r²SCAN predicts that a Ge dopant on a Ga site in ordered Mg2In2.5Ga0.5 [#123] (on 1 of 4 sublattice sites) (remark: doubtful) has a substitution energy of 0.38 eV.